{"compound": "Y4GeS3", "space_group": "Pm-3m", "method": "r²SCAN", "formation energy [eV/atom]": -2.03}